C₈H₁₄N₂O₂ (P-1, #2) by r2SCAN+rVV10 → calculated band gap 3.28 eV
Au1 Cd4 Li2 Pd1 (P4/mmm, #123) by r²SCAN → electrons per atom (filled shells, Pd 4d) 9.6, band centre from the Fermi level (filled shells, Pd 4d) -2.90 eV, electrons per atom (filled shells, Au 5d) 9.8, band centre from the Fermi level (filled shells, Au 5d) -4.78 eV, electrons per atom (filled shells, Cd 4d) 10, band centre from the Fermi level (filled shells, Cd 4d) -9.16 eV
Al2 Ga3 Hf3 (Cmcm, #63) by r²SCAN → mean interband ε2 from 800 to 2500 nm 38
Cu1 Fe1 Pd6 (P4/mmm, #123) by r²SCAN → magnetisation 0.53 T, spin polarisation at Fermi level -45 %
H1 Mn1 O10 P3 Rb1 (C2/c, #15) by HSE → calculated least direct gap 2.63 eV
β-La₂WO₆ by r2SCAN + SOC → valence spin splitting 18 meV, valence spin splitting coefficient α 0.07 eV Å, conduction spin splitting 10 meV, conduction spin splitting coefficient α 0.10 eV Å
Rb2K(CO3)2 (C2/m) by r²SCAN → net magnetic moment 0.09 μB per atom
In1 S4 Sc2 (Fd-3m, #227) by r²SCAN → states at the Fermi level per eV per atom of its element (Sc 3d) 0.75, states at the Fermi level per eV per atom of its element (In 5s) 0.67, states at the Fermi level per eV per atom of its element (In 5p) 0.12, states at the Fermi level per eV per atom of its element (S 3p) 0.097
In4 Sn1 Sr2 Zn3 (P-4m2, #115), 119Sn Mössbauer parameters by r²SCAN → isomer shift against CaSnO3 or SnO2 (Sn) 2.14 mm/s, quadrupole splitting (Sn) 0.75 mm/s, field gradient Vzz (Sn) -9.03 ×10²¹ V/m², field gradient's asymmetry (Sn) 0.00
Cl2 I1 Mn1 Na1 (P2₁/m, #11) by r2SCAN+U+rVV10 → formation energy -1.49 eV per atom
Ag5 Al4 (P-1, #2) by r²SCAN → electrons per atom (filled shells, Ag 4d) 9.8, band centre from the Fermi level (filled shells, Ag 4d) -5.76 eV, electrons per atom (filled shells, Al 3p) 2.4, band centre from the Fermi level (filled shells, Al 3p) -4.23 eV
La6PtP2Se3 (C2/m) by r2SCAN+rVV10 → states at the Fermi level per eV per atom of its element (La 5d) 0.79, states at the Fermi level per eV per atom of its element (La 4f) 0.088, states at the Fermi level per eV per atom of its element (Pt 5d) 0.093, states at the Fermi level per eV per atom of its element (P 3p) 0.071, states at the Fermi level per eV per atom of its element (Se 4p) 0.069